We ran HSE06-D3(BJ)//r2SCAN+rVV10 on the etch step (*N)2HfF2 + HCl(g) → (*N)HfClF2 + *NH (HCl breaking the Hf-N back bond; once the site has reacted with 1 HF; Hf in place of the reacting Si atom; the site also has a dative bond to *NH; the site also has a dative bond to *NH2) on (0001) face of beta-Si3N4 carrying 6.0 NH2 and 6.0 NH groups per square nanometer (1.50 nm² cell) (remark: not checked against measurements; other bonds change too) and found that its reaction energy at the most favourable site found (product relative to separated reactants) is -1.27 eV.

We ran DD-PBE0 on HSE06 geometries on a defect pair of a Ge vacancy and a Si vacancy in zinc-blende SiGe (an ordered alloy, charge -3, spin 1/2, about C1 symmetry, nucleus: Si with 4 Ge at 2.41 to 2.45 Å, 5.69 Å from the atom with the most spin) (remark: sensitive to the k-mesh) and found that its Voronoi atomic spin population ρ is 0.044 electrons.

When PtSbSe (#198) (r2SCAN structure) is calculated with r2SCAN + Boltzmann transport with a constant mean free path (remark: this method missed its lab check; the mean Hall coefficient's sign depends on the scattering that is assumed; the bands' parts of the mean Hall coefficient nearly cancel, so unequal scattering could change even its sign), the low-field ordinary Hall constant at 295 K (positive if hole-like) is 1.85 ×10⁻¹⁰ m³/C.

When a neutral Ar atom interacting with a neutral Ca atom in vacuum (lowest electronic state found) is calculated with scalar-relativistic r2SCAN, the ε_HOMO(R = 1.1 Å) is -2.90 eV, the ε_HOMO(R = 1.2 Å) is -3.22 eV, the ε_HOMO(R = 1.3 Å) is -3.30 eV, the ε_HOMO(R = 1.4 Å) is -3.18 eV, the ε_HOMO(R = 1.5 Å) is -3.14 eV and the ε_HOMO(R = 1.6 Å) is -3.15 eV.

When an adsorbed layer of carbon atoms on the Si termination of C49-TiSi2(021) (lattice constants a < c < b) (1.36 nm² cell) is calculated with rev-vdW-DF2 (remark: the surface itself rearranges), the Φ at 9.6 adsorbates per nm² is 4.64 eV, the mean atoms-in-molecules (Bader) net charge per adsorbate at 9.6 per square nanometre is -2.30 e, the Φ at 11.1 adsorbates per nm² is 4.69 eV and the mean atoms-in-molecules (Bader) net charge per adsorbate at 11.1 per square nanometre is -2.26 e.

We ran PBEsol + Boltzmann transport with electron-phonon scattering on Li (Fm-3m) (remark: the same calculation in r2SCAN missed its lab check on Hall coefficients for a constant mean free path) and found that its low-field ordinary Hall constant at 295 K (positive if hole-like) is -1.20 ×10⁻¹⁰ m³/C and its lattice-scattering-limited Hall mobility at 295 K is 12 cm²/(V s).

When Co on Ge's site in diamond-cubic Ge (Fd-3m) (in its lowest form at each charge) is calculated with HSEsol, the charge-state -2 relaxation volume, Fermi level pinned to the valence band edge is -0.1 Å^3, the relaxation volume in charge state -2 with the Fermi level at the conduction band minimum is -15.8 Å^3, the dE_f/dε_∥ ((001) biaxial strain, tension positive, charge state -2, E_F = E_VBM) is 1 meV/% and the dE_f/dε (uniaxial stress ∥ [110], tensile ε > 0, q = -2, E_F = E_VBM) is 0 meV/%.

We ran rev-vdW-DF2//r2SCAN+rVV10 on tetrakis(dimethylamido)zirconium adsorbed on a full inhibitor layer of (dimethylamino)trimethylsilane (bound by SiMe3(NMe2) + H* → SiC3H9* + C2H7N; 3.0 per nm²) on hydroxylated monoclinic ZrO2 (-111) surface with a bridging OH density of 4.5 nm⁻² (1.33 nm² cell) (remark: not checked against measurements) and found that its molecular adsorption energy, E(surface + molecule) − E(surface) − E(molecule) is -0.63 eV.

We ran HISS on a Mo-on-Hf substitution in monoclinic HfO2 (net spin 2 μB at charge -2 and 1 μB at charge -3) (remark: one charge is never the lowest (negative U); one charge would lose its carrier to a band; such values missed their lab check) and found that its E_rel (q = -2, from the q = -3 geometry) is 1.56 eV, its electron–phonon coupling strength (Huang–Rhys factor) in charge state -2, from the geometry of charge state -3 is 56, its ħΩ (charge -2, -2/-3 configuration coordinate) is 24 meV and its ħΩ (charge -3, -2/-3 configuration coordinate) is 25 meV.

When a Ga atom (neighbours O at 1.82, 1.86, 1.88 and 1.91 Å; nearest metal Ga at 2.97 Å; 5.14 Å from the defect) at an O vacancy holding one H (charge 0; as H on metal; the missing O was bonded to 2 Ga and 2 Zn; nearest metals Zn at 1.8 Å, Zn at 2.2 Å, Ga at 2.7 Å, Ga at 3.1 Å and Ga at 3.4 Å) in amorphous oxide with a metal composition of In:Ga:Zn = 1:3:6 is calculated with r²SCAN (remark: not checked against measurements; a learned potential made the glass; this method's Ga and In couplings were 30 to 70% too small in two measured radicals; the isotropic part lacks core polarization; this form is never the stable one in HSE06), the Ga-69 isotropic HFCC is 39.9 MHz, the smallest-magnitude principal component of the ⁶⁹Ga HFC tensor is 38.0 MHz, the ⁶⁹Ga hyperfine principal value (intermediate in magnitude) is 38.5 MHz and the largest-magnitude ⁶⁹Ga A-tensor principal component is 43.1 MHz.

We ran r²SCAN on Hf2PbC MAX phase (remark: not checked against measurements) and found that its open Fermi surface sheets as a percentage of total Fermi surface area is 95 % and its S_e,closed/S_FS (area ratio, closed electron pockets to total Fermi surface) is 4 %.

When the formation of [Co(C3H4N2)(H2O)5]²⁺ from [Co(H2O)6]²⁺ and C3H4N2 in aqueous solution with release of H2O (ligand, in any protonation state: pyrazole) is calculated with ωB97M-V/SMD//B3LYP-D4 with 12 explicit outer waters (remark: this method missed its lab check; the method's mean absolute error on like measurements is 1.8 log units), the log₁₀ K_bind (25 °C) is 3.6 and the standard Gibbs energy of reaction (Δ_rG°) at 25 °C is -20.8 kJ mol⁻¹.

When the coincidence interface of Al3Sc(111) with N-terminated TiN(111) (matched at 1:4 surface cells, rotated by 0°, TiN strained by -3.4% and -3.4%) is calculated with r2SCAN+rVV10 (remark: the same calculation in r2SCAN missed its lab check; an idealized interface; the partner is strained, as a thick film wouldn't be; the parted face is only metastable), the work of adhesion (W_adh) is 5.27 J/m^2.

We ran r²SCAN on RuAl (Pm-3m) (in shear on (001) along [100], other stresses relaxed) (remark: past the first instability in r2SCAN) and found that its shear-induced dilatation at 17.5% shear strain is 2.0 %, its shear-induced dilatation at 21% shear strain is 2.8 %, its shear-induced dilatation at 24.5% shear strain is 3.8 %, its shear-induced dilatation at 28% shear strain is 4.8 % and its shear-induced dilatation at 31.5% shear strain is 5.8 %.

When Ta(N(CH3)2)* → Ta* + N(CH3)2* on the Al-terminated Al3Ta(110) surface is calculated with optB88-vdW//rev-vdW-DF2 (remark: the same calculation in rev-vdW-DF2 missed its lab check; no saddle was found on the path), the maximum energy along the proposed reaction path, relative to the adsorbed reactant is 0.54 eV.

We ran RPBE//rev-vdW-DF2 on *CH2NH2 → *CHNH2 + *H on the N/Ti-terminated TiN(100) facet and found that its reaction barrier measured from the adsorbed reactant is 1.60 eV.

When the gas-phase dissociation Ru(allyl)I(CO)3⁺ → RuI(CO)3 + allyl⁺ is calculated with ωB97M-V//ωB97X-D3(BJ) (remark: not checked against measurements), the dissociation energy (T = 0 K) is 2.59 eV.

When B3-type Al0.83Sc0.17N with In at 4.17% cation-site occupancy (stress-free, one quasi-random Al38Sc8In2N48 cell) is calculated with r2SCAN+rVV10 (remark: not checked against measurements), the unit-cell dimension a is 4.473 Å.

We ran HSE06 on r2SCAN geometries on a Zn atom (bonded to 4 O; 3.57 Å from the defect) at an O vacancy holding two H (charge 0; as two H on metals; the missing O was bonded to 1 In and 3 Zn; nearest metals Zn at 2.1 Å, Zn at 2.1 Å, Zn at 2.3 Å, In at 2.3 Å and Zn at 3.2 Å) in amorphous In-Zn oxide (In:Zn = 1:3) (remark: such values missed their lab check; a learned potential made the glass; the sign means little, as η is near 1) and found that its ⁶⁷Zn NMR quadrupolar coupling parameter C_Q is -14.7 MHz.

We ran PBE0-D3(BJ)/SMD//B3LYP-D4 on the wet-chemical oxidation of the Ge-Ge bond in a GeH2(GeH3)-GeH3 cluster representing germanium by aqueous ClO⁻ (3 further explicit waters, etchant at 1 mol/L, one-step oxidation) (remark: this method missed its lab check; the change with temperature is unreliable; ωB97M-V's barriers for Ge and SiGe are far above those from measured etch rates) and found that its log10 of the per-bond transition state theory rate in s⁻¹ at 80 °C in 1 M etchant is -5.5.

When an O atom (bonded to 2 Ga and 2 Zn; to 2 Ga and 1 Zn without the defect; 3.40 Å from the defect) at interstitial H (charge +1; as a hydroxyl; nearest metals Zn at 2.5 Å, In at 2.6 Å, Ga at 3.0 Å, In at 3.0 Å and In at 3.2 Å) in non-crystalline InGaZnO4 is calculated with r²SCAN (remark: not checked against measurements; a learned potential made the glass; includes a lasting rearrangement of the glass; without the cell's charged background, about 0.2 eV higher per unit of positive charge; with the core hole its sign may differ), the O 1s binding energy shift without final-state effects, relative to the O average in the defect-free film is 0.64 eV and the initial-state O 1s core-level binding energy shift relative to the same atom in the defect-free structure is 0.66 eV.

We ran r2SCAN ΔSCF on the O atom (of those within 4 Å) whose 1s level changes most at an O vacancy holding two H (charge 0) in amorphous oxide with a metal composition of In:Ga:Zn = 1:2:1 (remark: not checked against measurements; a learned potential made the glass; some sites include a lasting rearrangement of the glass) and found that its site-averaged O 1s CLS (4 sites, site BE minus mean O BE in the defect-free film) is -0.51 eV, its lowest O 1s core-level shift among 4 sites, relative to the mean O 1s binding energy of the defect-free film is -0.78 eV, its O 1s chemical shift with respect to the average O 1s binding energy in the defect-free film, highest of 4 sites is -0.03 eV and its 1σ width of the O 1s core-level shift (CLS) distribution for 4 sites is 0.35 eV.

When polar orthorhombic Pca2₁ HfO2 with Y on an Hf site paired with a vacant O site at the 180° domain wall on (110) (with the tetragonal pattern reversed and the polar layers in register, charge +1, defect at (0, 0, 0) and (0.25, -0.25, 0.25) of the non-polar parent's cell, 3-fold O site, one defect per 73 Å² of wall) is calculated with r2SCAN+rVV10, the shortest yttrium bond at the most stable domain-wall position is 2.13 Å, the Y Bader charge at the energetically favored wall site is 2.24 e, the minimum bond length at Y in the domain where the defect is lowest in energy is 2.12 Å and the Bader charge of Y in its preferred domain is 2.22 e.

When a lone Cu adatom on the Mn-alloyed Ru(0001) surface, with Mn in 25% of top-layer sites is calculated with PBEsol (remark: not checked against measurements; the added element's arrangement is assumed), the lowest hopping diffusion barrier is 0.182 eV.